With r²SCAN, we obtain for a hydrogen–carbon defect pair (H(i)–C(O)) in corundum (Al2O3) (lowest-energy configuration for each charge state) (remark: the supercell may bias an open shell's anisotropy; not checked against measurements) a slope of the formation energy with tensile biaxial strain in the (001) plane (charge 0) of -115 meV/%, a slope of the formation energy with tensile strain under uniaxial stress along [100] (charge 0, minimum over orientations) of -64 meV/% and a slope of the formation energy with tensile strain under uniaxial stress along [100] (charge 0, maximum over orientations) of -17 meV/%.

Calculations on an aluminum-for-lanthanum substitution (AlLa) in hexagonal La2O3 (P-3m1) (lowest-energy configuration for each charge state) with DD-r2SCAN (remark: the supercell may bias an open shell's anisotropy; unreliable, as a carrier is only weakly bound; not checked against measurements) yield a slope of the formation energy with tensile biaxial strain in the (001) plane (charge -1, Fermi level at the valence band top) of 167 meV/%, a slope of the formation energy with tensile strain under uniaxial stress along [100] (charge -1, Fermi level at the valence band top, minimum over orientations) of 20 meV/% and a slope of the formation energy with tensile strain under uniaxial stress along [100] (charge -1, Fermi level at the valence band top, maximum over orientations) of 38 meV/%.

With DD-r2SCAN, we obtain for an oxygen–aluminum defect pair (O(i)–Al(Ga)) in InGaZnO4 (P2/m) (cation-ordered phase, lowest-total-energy configuration at each defect charge) (remark: the supercell may bias an open shell's anisotropy; not checked against measurements) a slope of the formation energy with tensile biaxial strain in the (001) plane (charge +1, Fermi level at the valence band top) of 93 meV/% and a slope of the formation energy with tensile strain under uniaxial stress along [100] (charge +1, Fermi level at the valence band top) of 3 meV/%.

Calculations on a vacancy of O next to a vacancy of O in HfZrO4 (Pc) (an ordered alloy, in its lowest form at each charge) with HSE06 (remark: the supercell may bias an open shell's anisotropy; not checked against measurements) yield a slope of the formation energy with tensile biaxial strain in the (001) plane (charge +1, Fermi level at the valence band top) of 52 meV/% and a slope of the formation energy with tensile strain under uniaxial stress along [100] (charge +1, Fermi level at the valence band top) of -2 meV/%.

Calculations on a nitrogen–nitrogen defect pair (NO–NO) in bixbyite In2O3 (lowest-energy configuration for each charge state) with HSE06 (remark: the supercell may bias an open shell's anisotropy; not checked against measurements) yield a slope of the formation energy with tensile biaxial strain in the (001) plane (charge +1, Fermi level at the valence band top, minimum over orientations) of -110 meV/%, a slope of the formation energy with tensile biaxial strain in the (001) plane (charge +1, Fermi level at the valence band top, maximum over orientations) of 53 meV/%, a slope of the formation energy with tensile strain under uniaxial stress along [110] (charge +1, Fermi level at the valence band top, minimum over orientations) of -37 meV/% and a slope of the formation energy with tensile strain under uniaxial stress along [110] (charge +1, Fermi level at the valence band top, maximum over orientations) of 61 meV/%.

Calculations on Rh on Si's site in β-Si3N4 (P63/m) (in its lowest form at each charge) with r²SCAN (remark: the supercell may bias an open shell's anisotropy; not checked against measurements) yield a slope of the formation energy with tensile biaxial strain in the (001) plane (charge -1, Fermi level at the valence band top) of -182 meV/%, a slope of the formation energy with tensile strain under uniaxial stress along [100] (charge -1, Fermi level at the valence band top, minimum over orientations) of -166 meV/% and a slope of the formation energy with tensile strain under uniaxial stress along [100] (charge -1, Fermi level at the valence band top, maximum over orientations) of 14 meV/%.

With r²SCAN, we obtain for a fluorine–fluorine defect pair (FO–FO) in cubic Y2O3 (Ia-3) (lowest-energy configuration for each charge state) (remark: the supercell may bias an open shell's anisotropy; not checked against measurements) a slope of the formation energy with tensile biaxial strain in the (001) plane (charge -1, Fermi level at the valence band top, minimum over orientations) of -108 meV/%, a slope of the formation energy with tensile biaxial strain in the (001) plane (charge -1, Fermi level at the valence band top, maximum over orientations) of -70 meV/%, a slope of the formation energy with tensile strain under uniaxial stress along [110] (charge -1, Fermi level at the valence band top, minimum over orientations) of -49 meV/% and a slope of the formation energy with tensile strain under uniaxial stress along [110] (charge -1, Fermi level at the valence band top, maximum over orientations) of -17 meV/%.

Calculations on a vacancy–germanium defect pair (VO–GeZr) in monoclinic ZrO2 (lowest-energy configuration for each charge state) with r²SCAN (remark: the supercell may bias an open shell's anisotropy; not checked against measurements) yield a slope of the formation energy with tensile biaxial strain in the (001) plane (charge -1, Fermi level at the valence band top) of -56 meV/% and a slope of the formation energy with tensile strain under uniaxial stress along [100] (charge -1, Fermi level at the valence band top) of -74 meV/%.

Calculations on F on O's site next to interstitial F in monoclinic HfO2 (P21/c) (in its lowest form at each charge) with DD-r2SCAN (remark: the supercell may bias an open shell's anisotropy; not checked against measurements) yield a slope of the formation energy with tensile biaxial strain in the (001) plane (charge -1, Fermi level at the valence band top) of -13 meV/% and a slope of the formation energy with tensile strain under uniaxial stress along [100] (charge -1, Fermi level at the valence band top) of -36 meV/%.

With HSE06, we obtain for a mercury-for-magnesium substitution (HgMg) in MgO (lowest-energy configuration for each charge state) (remark: the supercell may bias an open shell's anisotropy; not checked against measurements) a slope of the formation energy with tensile biaxial strain in the (001) plane (charge +2, Fermi level at the valence band top) of -161 meV/% and a slope of the formation energy with tensile strain under uniaxial stress along [110] (charge +2, Fermi level at the valence band top) of -77 meV/%.

Calculations on a copper-for-gallium substitution (CuGa) in monoclinic Ga2O3 (lowest-energy configuration for each charge state) with DD-r2SCAN (remark: the supercell may bias an open shell's anisotropy; not checked against measurements) yield a slope of the formation energy with tensile biaxial strain in the (001) plane (charge 0) of 24 meV/% and a slope of the formation energy with tensile strain under uniaxial stress along [100] (charge 0) of 7 meV/%.

Calculations on a manganese-for-hafnium substitution (MnHf) in zircon-type HfSiO4 (lowest-energy configuration for each charge state) with r²SCAN (remark: the supercell may bias an open shell's anisotropy; not checked against measurements) yield a slope of the formation energy with tensile biaxial strain in the (001) plane (charge -2, Fermi level at the valence band top) of -66 meV/% and a slope of the formation energy with tensile strain under uniaxial stress along [100] (charge -2, Fermi level at the valence band top) of -31 meV/%.